## Si, As–C defect pair (AsSi–CSi), net spin 1 μB at charge 0 and 0 μB at charge -1
DFT-r2SCAN results
remark: the pair isn't bound at some charges; from an extrapolated curve; such barriers missed their lab check, and real ones can be far lower
classical capture barrier from the configuration-coordinate curves (electron capture at charge 0): 0.00 eV
classical capture barrier from the configuration-coordinate curves (hole capture at charge -1): 0.82 eV

## clean (110) surface of molybdenum, Si atom (bonded to 3 H, and to 3 Mo of the surface) of intact adsorbed Si2H6, coverage 0.89 per nm²
PBEsol ΔSCF on r2SCAN+rVV10 geometries results
remark: not checked against measurements; partly dissociated, with a bond stretched by over 18%; at best metastable, as a reacted form is lower
core-level Si 2p3/2 binding-energy shift (relative to Si bonded to 3 H and Si in gaseous Si2H6, after adding the adsorbate-free surface's work function): -1.96 eV

## gas-phase reaction BMe3 → BMe2 + Me
a collision-limit estimate on r2SCAN-D4//PBE0-D3(BJ) results
remark: not checked against measurements
log10 of an upper bound on the high-pressure rate constant in s⁻¹ (200 °C): -25.3
log10 of an upper bound on the high-pressure rate constant in s⁻¹ (300 °C): -17.6
log10 of an upper bound on the high-pressure rate constant in s⁻¹ (400 °C): -12.1

## c-[C(CH(CH2)2)CCHC(CH3)(O)CCH]* + O* → c-[C(CH(CH)(CH2))CCHC(CH3)(O)CCH]* + OH* on Ru(10-15)
RPBE//rev-vdW-DF2 results
activation barrier from the separately adsorbed reactants: 1.68 eV

## N dangling bond (backed by two Ga and one Al) with added H near the interface of SiO2 on the polar faces of Al0.25Ga0.75N, 1.1 Å into the Al0.25Ga0.75N from interface 2, the N face, (000-1), of Al0.25Ga0.75N against SiO2
DFT-r2SCAN results
remark: one site in one model; a lower structure may be missing; not checked against measurements
binding energy (positive if bound) relative to interstitial H 4.8 Å into the Al0.25Ga0.75N (Fermi level at the VBM of Al0.25Ga0.75N): 2.10 eV
binding energy (positive if bound) relative to interstitial H 4.8 Å into the Al0.25Ga0.75N (Fermi level at mid-gap of Al0.25Ga0.75N): 3.34 eV
binding energy (positive if bound) relative to interstitial H 4.8 Å into the Al0.25Ga0.75N (Fermi level at the CBM of Al0.25Ga0.75N): 2.23 eV

## fcc Rh(111) / 7 atomic planes of Ta-terminated rock-salt TaN(111) / fcc Cu(111) junction, listed from the bottom up, matched at 12:9:13 surface cells, strained by up to 1.2%, each crystal's close-packed rows turned from the last one's by 30° then 14°
DFT-PBEsol results
remark: the same calculation in r2SCAN missed its lab check; an idealized interface; a layer is distorted or partly rebuilt; a lower structure may exist
work of adhesion (between the lower Rh and the TaN): 6.04 J/m²
work of adhesion (between the TaN and the upper Cu): 4.31 J/m²

## gas-phase dissociative electron attachment e⁻ + AlMe2(hfac) → AlMe(hfac)⁻ + CH3, hfac: hexafluoroacetylacetonato
PBE0-D3(BJ)//ωB97X-D3(BJ) results
remark: not checked against measurements; a ground state's spin is unsure
thermochemical threshold energy at 0 K: 1.19 eV

## gas-phase dissociation GaMe2(tBu) → GaMe2 + tBu
PBE0-D3(BJ)//ωB97X-D3(BJ) results
remark: not checked against measurements
bond dissociation energy at 0 K: 2.55 eV

## superlattice of alternating rutile TiO2 and GeO2 layers in the (110) orientation, 2 and 2 cation planes in turn, stress-free, space group Pmma, the ideal rutile cell's axes a ≤ b, single domain at 0 K and fixed strain
DFT (LDA) results
remark: the same calculation in r2SCAN+rVV10 missed its lab check; the soft mode is very sensitive to the pseudopotentials; undoped rutile TiO2 comes out much too soft
permittivity between fields of ±1 MV/cm (normal to the layers): 26.5
polarization induced by 1 MV/cm (normal to the layers): 2.26 μC/cm²
energy density stored at 1 MV/cm (normal to the layers): 1.13 J/cm³

## 4H-SiC (11-20) surface with the remaining sites H-covered, reaction SiH4(g) → SiH3* + H* (dissociative adsorption; SiH3 goes to the C atom and H to the Si atom) at two bonded surface atoms (bare Si and bare C), 1.07 nm² cell
r2SCAN+rVV10 results
Bader charge of the reacting C atom at the transition state: -2.77 e
Bader charge of the reacting H atom at the transition state: -0.78 e

## beta-Si3N4, Au in an interstitial position (Au_i), in the lowest form on its migration path
DFT-HSE06 results
remark: not checked against measurements
relaxation volume (charge -1, Fermi level at the valence band top): 5.1 Å³
relaxation volume (charge -1, Fermi level at the conduction band bottom): 2.9 Å³

## amorphous InGaZnO4 (cooled at 3 K/ps), O atom (of a hydroxyl; neighbours In at 2.12 Å (which has 6 O), In at 2.14 Å (6 O); H at 0.980 Å; 0.98 Å from the defect) at interstitial H (charge +1; as a hydroxyl; nearest metals Ga at 2.5 Å, Ga at 2.5 Å, In at 2.7 Å, In at 2.7 Å and In at 3.0 Å)
HSE06 on r2SCAN geometries results
remark: such values missed their lab check; a learned potential made the glass
quadrupole coupling C_Q of ¹⁷O: -5.91 MHz
field-gradient asymmetry η: 0.89

## Sr-doped, O-deficient tetragonal ZrO2 (P42/nmc) with Sr on 3.12% of cation sites and compensating vacancies on 1.56% of O sites, clamped to the polar phase's (111) plane at +3% biaxial strain, in its own lowest orientation, one quasi-random Zr31SrO63 cell
r2SCAN+rVV10 results
remark: the tetragonal cell is distorted, and is tetragonal only on average
effective coordination number of Sr: 6.6
mean bond length of Sr: 2.486 Å
effective coordination number of Zr: 6.4
mean bond length of Zr: 2.145 Å
effective coordination number of O: 3.3
mean bond length of O: 2.149 Å

## gas-phase reaction NbCl4⁻ → NbCl3⁻ + Cl
ωB97M-V//ωB97X-D3(BJ) results
remark: not checked against measurements
dissociation energy at 0 K: 4.58 eV

## C14 Laves phase KNa2, r2SCAN structure
DFT-r2SCAN results
remark: a lower, magnetic state may exist
product ρλ of resistivity and mean free path (constant mean free path, along a): 23.3 ×10⁻¹⁶ Ω m²
product ρλ of resistivity and mean free path (constant mean free path, along c): 22.5 ×10⁻¹⁶ Ω m²
product ρλ of resistivity and mean free path (constant mean free path, from the conductivity's mean over directions): 23.0 ×10⁻¹⁶ Ω m²

## cleavage of the Si–O bond by aqueous OH⁻ in the SiF3-OSi(OH)F2 cluster model of SiO2, 3 further explicit waters, etchant at 1 mol/L, an alternative to the lowest path found, associative path
r2SCAN-D4/SMD//B3LYP-D4 results
remark: this method missed its lab check; rough, as a constrained structure stands in for a saddle
Gibbs energy barrier at 25 °C (largest rise from the reactants or any minimum reached first): 60.2 kJ/mol